{"compound": "tetragonal SmSbTe", "space_group": "P4/nmm", "system": "biaxial ε∥ = +3%, (110) plane", "method": "DFT-PBE", "strain component in the direction normal to (110) [%]": -0.878}
{"compound": "layered perovskite K2La2Ti3O10", "system": "biaxial ε∥ = +0.8%, (110) plane", "method": "DFT-PBE", "strain component in the direction normal to (110) [%]": -0.393}
{"compound": "TiTaRuCo", "space_group": "P4mm", "system": "+3% biaxial strain in the (110) plane", "method": "DFT-PBE", "strain component in the direction normal to (110) [%]": -2.886}
{"compound": "ThCr2Si2-type LaCo2P2", "system": "biaxial ε∥ = +1%, (110) plane", "method": "DFT-PBEsol", "strain component in the direction normal to (110) [%]": -0.810}
{"compound": "tetragonal Ta5Si3", "system": "biaxial ε∥ = -1%, (110) plane", "method": "DFT-PBE", "strain component in the direction normal to (110) [%]": 0.702}
{"compound": "tetragonal HfGeSi2O8", "space_group": "I-4m2", "system": "biaxial ε∥ = +2%, (110) plane", "method": "DFT-PBEsol", "strain component in the direction normal to (110) [%]": -2.251}
{"compound": "tetragonal HfZrO4", "space_group": "P-4m2", "system": "biaxial ε∥ = -1.6%, (110) plane", "method": "DFT-PBEsol", "strain component in the direction normal to (110) [%]": 0.653}
{"compound": "TlSe-type TlInTe2", "system": "biaxial ε∥ = +1%, (110) plane", "method": "DFT (LDA)", "strain component in the direction normal to (110) [%]": -0.844}
{"compound": "tetragonal Sr2RuNbO6", "space_group": "P4/mmm", "system": "biaxial ε∥ = +1.6%, (110) plane", "method": "DFT-PBE", "strain component in the direction normal to (110) [%]": -1.267}
{"compound": "tetragonal Y3Si6N11", "space_group": "P4bm", "system": "biaxial ε∥ = -2.25%, (110) plane", "method": "DFT-PBEsol", "strain component in the direction normal to (110) [%]": 0.776}
{"compound": "tetragonal Fe2Co3Ni3", "space_group": "P4mm", "system": "biaxial ε∥ = +4.5%, (110) plane", "method": "DFT-PBEsol", "strain component in the direction normal to (110) [%]": -2.542}
{"compound": "tetragonal SrHfO3", "space_group": "P4/mbm", "system": "biaxial ε∥ = -4.5%, (110) plane", "method": "DFT-PBEsol", "strain component in the direction normal to (110) [%]": 2.689}